DFT results

With r2SCAN, we obtain for GaTi2N (11-20) (R3m) (7.4 Å film) a surface energy σ of 2.26 J/m2.

With HISS, we obtain for MnAuO3 (P21/m) (remark: not the ground state; doubtful) a directional harmonic mean hole mass ⟨1/m_h*⟩⁻¹ of 2.514 mₑ.

Calculations on In4SeS (C2/m) with PBEsol yield a mean atomic volume of 24.7 Å³/atom.

With PBEsol+DMFT, we obtain for a (001) film of CoCr2Te4 (about 12 Å thick (on the ordered crystal's own axes), with S for the outermost Te) a computed electronic band gap of 0.00 eV.

Calculations on a neutral Al vacancy defect (v_Al) in AlTaY (P4/nmm) (24-atom cell, from the pure elements) with r2SCAN yield a formation energy of 2.63 eV.

With HISS, we obtain for the (100) surface of La2SnO5 (Pbam) (9.8 Å film) a CBM depth below vacuum of 2.84 eV.

With LDA, we obtain for the (010) surface of Ga2Ge2O7 (P21/c) (9.7 Å film) a computed electronic band gap of 1.87 eV.

Calculations on a neutral Au-on-Zn antisite in Au2AgZn (P4/mmm) (32-atom cell) with r2SCAN yield a mean outward relaxation of the nearest neighbours around the defect of 0.045 Å and a maximum change in position of a host atom of 0.098 Å.